compound & space group & method & result \\
\hline
ErCd2 & P6/mmm & r²SCAN & mean Bader charge (Er) 1.43 e; mean Bader charge (Cd) -0.71 e \\
Mg$_{2}$Rh$_{5}$AgB$_{2}$ & #127 & r²SCAN & mean Bader charge (Mg) 1.63 e; mean Bader charge (Rh) -0.64 e; mean Bader charge (Ag) -0.15 e; mean Bader charge (B) 0.06 e \\
CaIn$_{2}$As & #38 & r²SCAN+rVV10 & mean Bader charge (Ca) 1.41 e; mean Bader charge (In) 0.01 e; mean Bader charge (As) -1.42 e \\
Y3Au2In3 & P-62m & r²SCAN & mean Bader charge (Y) 1.69 e; mean Bader charge (Au) -1.70 e; mean Bader charge (In) -0.55 e \\